{"compound": "3C-SiC", "system": "Ti_{C}, charge state +2, off-site Ti (interstitial–vacancy-like), free-carrier scattering neglected, defect concentration 1×10²⁰ cm⁻³", "method": "PBEsol (partly with r2SCAN force constants) + T-matrix and Boltzmann transport", "remark": "the same calculation in r2SCAN missed its lab check on dopants that give free carriers; the defect's scattering is probably a little low; may not be converged in the phonon mesh; from a small supercell, whose images affect the defect strongly", "lattice thermal conductivity κL at 200 K [W/mK]": 246, "lattice thermal conductivity κL at 400 K [W/mK]": 133, "lattice thermal conductivity κL at 600 K [W/mK]": 96.0}
{"compound": "beta-Si3N4", "system": "Ga_{Si}, direction-averaged, q = -1, n_def = 1e20 cm⁻³, carrier-phonon scattering not included", "method": "PBEsol (partly with r2SCAN force constants) + T-matrix and Boltzmann transport", "remark": "the same calculation in r2SCAN missed its lab check on dopants that give free carriers; the defect's scattering is probably a little low; this method makes the pure crystal's conductivity far too high", "lattice thermal conductivity κL at 200 K [W/mK]": 112, "lattice thermal conductivity κL at 400 K [W/mK]": 61.2, "lattice thermal conductivity κL at 600 K [W/mK]": 43.3}
{"compound": "ZB InP", "system": "Ge_{P}, -1 charge state, 1 × 10²⁰ defects per cm³, excluding phonon scattering by free carriers", "method": "HSE06 (partly with r2SCAN force constants) + T-matrix and Boltzmann transport", "remark": "the same calculation in r2SCAN missed its lab check on dopants that give free carriers; the defect's scattering is probably a little low", "lattice thermal conductivity κL at 200 K [W/mK]": 59.8, "lattice thermal conductivity κL at 400 K [W/mK]": 31.3, "lattice thermal conductivity κL at 600 K [W/mK]": 20.6}
{"compound": "beta-Ga2O3", "space_group": "C2/m, monoclinic", "system": "averaged over crystallographic directions", "method": "PBEsol (partly with r2SCAN force constants) + Boltzmann transport (3- and 4-phonon and isotope scattering)", "remark": "not checked against measurements", "lattice thermal conductivity κL at 200 K [W/mK]": 28.7, "lattice thermal conductivity κL at 300 K [W/mK]": 17.0, "lattice thermal conductivity κL at 400 K [W/mK]": 12.2, "lattice thermal conductivity κL at 600 K [W/mK]": 7.81, "observed": "thermal conductivity 0.2 W/(cm K) (β)"}
{"compound": "cubic diamond (C)", "system": "Li_{C}, charge state +1, 2 unpaired electrons, off-center Li, free-carrier scattering neglected, defect concentration 1 × 10²⁰ cm⁻³", "method": "HSE06 (partly with r2SCAN force constants) + T-matrix and Boltzmann transport", "remark": "the same calculation in r2SCAN missed its lab check on dopants that give free carriers; leaves out scattering by the defect's spin or reorientation; from a small supercell, whose images affect the defect strongly; rough, as a distortion around the defect is nearly unstable", "lattice thermal conductivity κL at 200 K [W/mK]": 1390, "lattice thermal conductivity κL at 400 K [W/mK]": 561, "lattice thermal conductivity κL at 600 K [W/mK]": 462}
{"compound": "α-Al2O3", "space_group": "R-3c", "system": "P on O's site, charge -1, no free-carrier scattering, 1e20 defects/cm³, averaged over directions", "method": "PBEsol (partly with r2SCAN force constants) + T-matrix and Boltzmann transport", "remark": "the same calculation in r2SCAN missed its lab check on dopants that give free carriers; the defect's scattering is probably a little low", "lattice thermal conductivity κL at 200 K [W/mK]": 44.3, "lattice thermal conductivity κL at 400 K [W/mK]": 20.2, "lattice thermal conductivity κL at 600 K [W/mK]": 13.8}
{"compound": "Si-I", "system": "K_{i}, +1 charge state, 1 × 10²⁰ defects per cm³, excluding phonon scattering by free carriers", "method": "r2SCAN + T-matrix and Boltzmann transport", "remark": "this method missed its lab check on dopants that give free carriers", "lattice thermal conductivity κL at 200 K [W/mK]": 136, "lattice thermal conductivity κL at 400 K [W/mK]": 67.2, "lattice thermal conductivity κL at 600 K [W/mK]": 46.4}
{"compound": "zinc-blende GeSi", "space_group": "F-43m, cubic", "system": "Zn_{Si}, ordered structure, -2 charge state, defect concentration 1×10²⁰ cm⁻³, electron-phonon scattering neglected", "method": "HSE06 (partly with r2SCAN force constants) + T-matrix and Boltzmann transport", "remark": "the same calculation in r2SCAN missed its lab check on dopants that give free carriers; the real, disordered material conducts heat much less well", "lattice thermal conductivity κL at 200 K [W/mK]": 85.6, "lattice thermal conductivity κL at 400 K [W/mK]": 47.7, "lattice thermal conductivity κL at 600 K [W/mK]": 35.0}